Calculated properties

Task: estimate the PBEsol on rescaled r²SCAN geometries result for the substitutional-interstitial Cl-O pair (Cl on the Cu site) in copper (Cu) (#225) (supercell size: 108 sites) (remark: not checked against measurements; only an order of magnitude, with no vibrational entropy).
Answer: base-10 logarithm of the mass-action constant for pair formation at 100 °C (dilute solution, concentrations per host atom) 7.2 and base-10 logarithm of the mass-action constant for pair formation at 400 °C (dilute solution, concentrations per host atom) 4.4